Task: estimate the r2SCAN meta-GGA result for the 13 O atoms (those within 4 Å of the defect) at an O vacancy holding one H (charge -1; as H on metal; the missing O was bonded to 3 In and 1 Ga; nearest metals Ga at 1.9 Å, In at 2.6 Å, In at 2.7 Å, In at 3.1 Å and Ga at 3.2 Å) in InGaZnO4 (amorphous, low density, 5.53 g/cm³) (remark: not checked against measurements; a learned potential made the glass; metals trap two of the electrons, and in HSE06 such forms are almost never as stable as charge +1; includes a lasting rearrangement of the glass; without the cell's charged background, about 0.2 eV higher per unit of positive charge).
Answer: mean initial-state O 1s binding-energy shift (relative to the same atoms without the defect) 0.01 eV

Q: What does r2SCAN meta-GGA give for the 11 non-hydroxyl O atoms (those within 4 Å of the defect) at interstitial H (charge -1; as a hydroxyl; nearest metals Zn at 2.4 Å, Zn at 2.5 Å, In at 2.7 Å, Zn at 2.8 Å and Zn at 3.3 Å) in amorphous multicomponent oxide with In, Ga and Zn cations in a mole ratio of 1:1:2 (remark: not checked against measurements; a learned potential made the glass; metals trap two of the electrons, and in HSE06 such forms are almost never as stable as charge +1; includes a lasting rearrangement of the glass; without the cell's charged background, about 0.2 eV higher per unit of positive charge)?
A: The mean initial-state O 1s binding-energy shift (relative to the same atoms without the defect) is 0.10 eV.

Task: estimate the r2SCAN meta-GGA result for the 12 O atoms (those within 4 Å of the defect) at an O vacancy (charge +2; the missing O was bonded to 3 In and 1 Ga; nearest metals In at 2.4 Å, In at 2.4 Å, In at 2.7 Å, Ga at 3.0 Å and Ga at 3.5 Å) in amorphous In-Ga oxide (In:Ga = 3:1) (remark: not checked against measurements; a learned potential made the glass; includes a lasting rearrangement of the glass; without the cell's charged background, about 0.2 eV higher per unit of positive charge).
Answer: mean initial-state O 1s binding-energy shift (relative to the same atoms without the defect) -0.11 eV

Task: estimate the r2SCAN meta-GGA result for the 18 O atoms (those within 4 Å of the defect) at an O vacancy holding one H (charge -1; as H on metal; the missing O was bonded to 3 In and 1 Zn; nearest metals In at 1.9 Å, In at 2.2 Å, In at 2.2 Å, In at 2.4 Å and Zn at 2.9 Å) in amorphous multicomponent oxide with In, Ga and Zn cations in a mole ratio of 4:2:3 (remark: not checked against measurements; a learned potential made the glass; it may ionize in a larger cell; metals trap two of the electrons, and in HSE06 such forms are almost never as stable as charge +1; without the cell's charged background, about 0.2 eV higher per unit of positive charge).
Answer: mean initial-state O 1s binding-energy shift (relative to the same atoms without the defect) -0.09 eV